First-principles data

- orthorhombic K<sub>2</sub>LiScBi<sub>2</sub> [#72]: PBE calculated lowest direct bandgap 0.72 eV
- monoclinic PbB<sub>2</sub>O<sub>3</sub>F<sub>2</sub> [#4]: r²SCAN+rVV10 density ρ 6.51 g/cc, formation energy ΔE<sub>cp</sub> relative to the most competing phases 15 meV per atom, cohesion energy 5.88 eV/atom
- tetragonal TiVAs [#139]: r²SCAN ΔH<sub>f</sub> -0.9 eV/atom
- tetragonal SrIn<sub>2</sub>Ta<sub>2</sub>O<sub>7</sub> [#139]: HSE06 calculated lowest direct bandgap 2.86 eV
- HfAuAl [R3m]: r²SCAN density ρ 11.75 g/cc, cohesion energy 5.02 eV/atom, total density of states (TDOS) at E<sub>F</sub> 0.36 per eV per atom
- monoclinic AgSbI<sub>4</sub> [#10]: r²SCAN+rVV10 magnetic moment per atom 0.0 μB/atom
- Ti2AlB6 [P6/mmm]: the RPA on formation and cohesion (on PBE's orbitals) RPA cohesive energy 5.72 eV/atom, RPA-calculated E<sub>form</sub> -0.69 eV/atom
- rhombohedral Eu(PF<sub>6</sub>)Br [#160]: r²SCAN+rVV10 ΔH<sub>f</sub> -3.0 eV/atom